DFT results

| Formula | Space group | Functional | Result |
|---|---|---|---|
| potassium zinc tin arsenide K2ZnSnAs2 | P3m1 | r²SCAN | highest vibration at Γ, without the longitudinal shift 251 cm⁻¹; scattering efficiency of the strongest Raman line above 50 cm⁻¹ 2080.4 10⁻⁹ per cm and steradian; scattering efficiency of all the Raman lines above 50 cm⁻¹, longitudinal ones aside 5916.0 10⁻⁹ per cm and steradian; share of the strongest Raman line in the spectrum's area 35 % |
| monoclinic Cu2SiS3 | Cc | r²SCAN | highest vibration at Γ, without the longitudinal shift 553 cm⁻¹; strongest Raman line between 120 and 400 cm⁻¹ 351 cm⁻¹; scattering efficiency of the strongest Raman line between 120 and 400 cm⁻¹ 2844.1 10⁻⁹ per cm and steradian; scattering efficiency of all the Raman lines between 120 and 400 cm⁻¹, longitudinal ones aside 9627.1 10⁻⁹ per cm and steradian; share of the strongest Raman line between 120 and 400 cm⁻¹ in the spectrum's area 22 % |
| Li2CuSiP | Amm2 | r²SCAN | highest vibration at Γ, without the longitudinal shift 538 cm⁻¹; lowest optical vibration 61 cm⁻¹; root-mean-square frequency of the vibrations 274 cm⁻¹ |
| strontium mercury fluoride SrHg2F4 | R-3m | r²SCAN | highest vibration at Γ, without the longitudinal shift 352 cm⁻¹; strongest Raman line between 120 and 400 cm⁻¹ 175 cm⁻¹; scattering efficiency of the strongest Raman line between 120 and 400 cm⁻¹ 110.0 10⁻⁹ per cm and steradian; scattering efficiency of all the Raman lines between 120 and 400 cm⁻¹, longitudinal ones aside 268.1 10⁻⁹ per cm and steradian; share of the strongest Raman line between 120 and 400 cm⁻¹ in the spectrum's area 41 % |
| LaAu2Si2 | I4/mmm | r²SCAN | highest vibration at Γ, without the longitudinal shift 420 cm⁻¹; lowest optical vibration 55 cm⁻¹; frequency of La in step with its own copies 101 cm⁻¹ |
| lithium sodium sulfate | I-4 | r²SCAN | highest vibration at Γ, without the longitudinal shift 1104 cm⁻¹; frequency of the strongest infrared line 1104 cm⁻¹; share of the strongest infrared line in the strength of all 44 %; strength of the strongest infrared line 1494 km/mol per formula unit; strength per volume of all the infrared lines 40.58 km/mol per Å³ |
| mercury tin fluoride HgSnF6 | R-3 | r2SCAN+rVV10 | highest vibration at Γ, without the longitudinal shift 591 cm⁻¹; strongest Raman line between 120 and 400 cm⁻¹ 265 cm⁻¹; scattering efficiency of the strongest Raman line between 120 and 400 cm⁻¹ 41.5 10⁻⁹ per cm and steradian; scattering efficiency of all the Raman lines between 120 and 400 cm⁻¹, longitudinal ones aside 114.4 10⁻⁹ per cm and steradian; share of the strongest Raman line between 120 and 400 cm⁻¹ in the spectrum's area 21 % |
| calcium cadmium phosphide CaCd2P2 | P-3m1 | r²SCAN | highest vibration at Γ, without the longitudinal shift 256 cm⁻¹; lowest optical vibration 77 cm⁻¹; frequency of Ca in step with its own copies 156 cm⁻¹ |
| LuAu2Si2 | I4/mmm | r²SCAN | highest vibration at Γ, without the longitudinal shift 515 cm⁻¹; lowest optical vibration 37 cm⁻¹; frequency of Lu in step with its own copies 68 cm⁻¹ |
| cesium tin fluoride | Pnma | r²SCAN | highest vibration at Γ, without the longitudinal shift 485 cm⁻¹; strongest Raman line between 120 and 400 cm⁻¹ 128 cm⁻¹; scattering efficiency of the strongest Raman line between 120 and 400 cm⁻¹ 24.9 10⁻⁹ per cm and steradian; scattering efficiency of all the Raman lines between 120 and 400 cm⁻¹, longitudinal ones aside 50.7 10⁻⁹ per cm and steradian; share of the strongest Raman line between 120 and 400 cm⁻¹ in the spectrum's area 11 % |
| lanthanum iridium beryllium hydride LaIrBeH2 | P6_3/mmc | r²SCAN | highest vibration at Γ, without the longitudinal shift 1982 cm⁻¹; lowest optical vibration 73 cm⁻¹; frequency of H in step with its own copies 1282 cm⁻¹ |
| KAl(CN2)2 | I4/mcm | r²SCAN | highest vibration at Γ, without the longitudinal shift 2171 cm⁻¹; strongest Raman line between 120 and 400 cm⁻¹ 179 cm⁻¹; scattering efficiency of the strongest Raman line between 120 and 400 cm⁻¹ 158.0 10⁻⁹ per cm and steradian; scattering efficiency of all the Raman lines between 120 and 400 cm⁻¹, longitudinal ones aside 222.2 10⁻⁹ per cm and steradian; share of the strongest Raman line between 120 and 400 cm⁻¹ in the spectrum's area 39 % |
| Ta2NiH2 | I4/mmm | r²SCAN | highest vibration at Γ, without the longitudinal shift 1375 cm⁻¹; lowest optical vibration 98 cm⁻¹; frequency of H in step with its own copies 1262 cm⁻¹ |
| LuNi5 intermetallic | P6/mmm | r²SCAN | highest vibration at Γ, without the longitudinal shift 339 cm⁻¹; lowest optical vibration 67 cm⁻¹; frequency of Lu in step with its own copies 96 cm⁻¹ |
| Sc2Rh5GeB2 | P4/mbm | r²SCAN | highest vibration at Γ, without the longitudinal shift 537 cm⁻¹; lowest optical vibration 100 cm⁻¹; frequency of Sc in step with its own copies 209 cm⁻¹ |
| AlAsCl6 | P-3 | r2SCAN+rVV10 | highest vibration at Γ, without the longitudinal shift 465 cm⁻¹; strongest Raman line between 120 and 400 cm⁻¹ 392 cm⁻¹; scattering efficiency of the strongest Raman line between 120 and 400 cm⁻¹ 311.4 10⁻⁹ per cm and steradian; scattering efficiency of all the Raman lines between 120 and 400 cm⁻¹, longitudinal ones aside 780.4 10⁻⁹ per cm and steradian; share of the strongest Raman line between 120 and 400 cm⁻¹ in the spectrum's area 30 % |